Calculations on the reaction [C2H3O2]* + HfCp2Me2 → Me* + [C2H3O2]Hf(C5H5)2Me* (HfCp2Me2 = bis(cyclopentadienyl)dimethylhafnium) at a full inhibitor layer of acetic acid (bound by AcOH → C2H3O2* + ½ H2; 7.6 per nm²), less one molecule per cell, on clean Ru(0001) (1.57 nm² cell, gas at 10 Pa) with transition-state theory on r2SCAN+rVV10 (remark: not checked against measurements; a product has no bond to the surface, and might desorb; an unconfirmed saddle; with estimated vibrations) yield a log10 of the reverse rate constant in s⁻¹ at 250 °C of -13.3.
With transition-state theory on rev-vdW-DF2//r2SCAN+rVV10, we obtain for the reaction C4H10N* → C4H9* + HN* at a full inhibitor layer of butylamine (bound by BuNH2 → C4H10N* + ½ H2; 5.9 per nm²) on bare Mo(110) (1.54 nm² cell) (remark: r2SCAN+rVV10 missed its lab check on layers' densities and losses; the products may lie far above their lowest places; the top and products are at different molecules of the layer; with estimated vibrations) a log10 of the reverse rate constant in s⁻¹ at 250 °C of -3.4.
With transition-state theory on r2SCAN+rVV10, we obtain for the reaction RuO4 → RuO4* (between the inhibitors) at a full inhibitor layer of thiophene (bound by thiophene → C4H3S* + ½ H2; 4.7 per nm²) on clean Cu(111) (1.48 nm² cell, gas at 10 Pa) (remark: not checked against measurements; from a constrained structure, not a true saddle; the inhibitors move aside, over an unknown barrier; the top may be a constrained point on the way into the layer; with estimated vibrations) a log10 of the reverse rate constant in s⁻¹ at 250 °C of -5.0 and a log10 of the reactive sticking coefficient at 250 °C of 0.0.
With transition-state theory on r2SCAN+rVV10, we obtain for the reaction [C6H6N]* + GaCl3 → Cl* + [C6H6N]GaCl2 at a full inhibitor layer of aniline (bound by aniline → C6H6N* + ½ H2; 4.5 per nm²) on bare TiN(100) (1.78 nm² cell, gas at 10 Pa) (remark: not checked against measurements; an unconfirmed saddle; with estimated vibrations) a log10 of the reverse rate constant in s⁻¹ at 250 °C of 7.4 and a log10 of the reactive sticking coefficient at 250 °C of -10.7.
With transition-state theory on optB88-vdW//r2SCAN+rVV10, we obtain for the reaction Ru(tmm)(CO)3 → Ru(tmm)(CO)2* + CO (Ru(tmm)(CO)3 = tricarbonyl(trimethylenemethane)ruthenium) on clean a-HfO₂ surface (1.19 nm² cell, gas at 10 Pa) (remark: r2SCAN+rVV10 missed its lab check on sticking probabilities; one patch of a glass that a learned potential made) a log10 of the reverse rate constant in s⁻¹ at 250 °C of 6.2 and a log10 of the reactive sticking coefficient at 250 °C of -6.9.
With transition-state theory on r2SCAN+rVV10, we obtain for the reaction [C4H9S]* + MoCl5 → Cl* + [C4H9S]MoCl4 at a full inhibitor layer of butanethiol (bound by BuSH → C4H9S* + ½ H2; 6.1 per nm²) on bare W(110) (1.48 nm² cell, gas at 10 Pa) (remark: not checked against measurements; each molecule is taken to wait as the bound ion; from a constrained structure, not a true saddle; other bonds change too; the top may be a constrained point on the way into the layer; with estimated vibrations) a log10 of the reverse rate constant in s⁻¹ at 400 °C of 3.5.